Computed values

DFT-r2SCAN run on NiCoS4 in P21/c finished: formation energy = -0.43 eV atom⁻¹
DFT-r2SCAN run on skutterudite RhAs3 finished: formation energy = -0.49 eV atom⁻¹
DFT-r2SCAN run on Ba2Ni3 in No. 164 finished: formation energy = -0.02 eV atom⁻¹
DFT-r2SCAN run on MnCuAsS in Cmcm finished: formation energy = -0.37 eV atom⁻¹
DFT-r2SCAN run on MgB in No. 194 finished: formation energy = -0.12 eV atom⁻¹
DFT-r2SCAN run on KBaRu4Ge4 in F222 finished: formation energy = -0.35 eV atom⁻¹
DFT-r2SCAN run on V4Os2BeSi in No. 6 finished: formation energy = -0.45 eV atom⁻¹
DFT-r2SCAN run on CsLuHfO4 in No. 11 finished: formation energy = -3.33 eV atom⁻¹
r2SCANh run on InHf2NbO8 in No. 3 finished: formation energy = -3.14 eV atom⁻¹
DFT-r2SCAN run on YPtSn in No. 129 finished: formation energy = -0.95 eV atom⁻¹
DFT-r2SCAN run on ZnMn2O3 in No. 36 finished: formation energy = -1.80 eV atom⁻¹
r2SCAN+rVV10 run on ordered FeSe1.5S0.5 in No. 4 finished: formation energy = -0.35 eV atom⁻¹
DFT-r2SCAN run on KMo3Te3 in No. 176 finished: formation energy = -0.59 eV atom⁻¹
DFT-PBE run on BaAu2 in No. 191 finished: formation energy = -0.76 eV atom⁻¹
DFT-r2SCAN run on KInSn2 in No. 122 finished: formation energy = -0.25 eV atom⁻¹
DFT-r2SCAN run on W4CoNiB4 in No. 47 finished: formation energy = -0.44 eV atom⁻¹
DFT-r2SCAN run on NaCaN in No. 131 finished: formation energy = -0.25 eV atom⁻¹
DFT-r2SCAN run on Zr2As in No. 129 finished: formation energy = -0.98 eV atom⁻¹
DFT-PBE run on NbPtSn in No. 216 finished: formation energy = -0.33 eV atom⁻¹
DFT-r2SCAN run on Eu3BO6 in No. 36 finished: formation energy = -3.01 eV atom⁻¹
DFT-r2SCAN run on TiNi2Zn in No. 225 finished: formation energy = -0.41 eV atom⁻¹
vdW-DF-cx run on La2GaI2 in No. 164 finished: formation energy = -1.05 eV atom⁻¹
DFT-r2SCAN run on UIrPtSi2 in P4/nmm finished: formation energy = -0.93 eV atom⁻¹
DFT-r2SCAN run on Ta2O3Cl3 in P4/mmm finished: formation energy = -2.37 eV atom⁻¹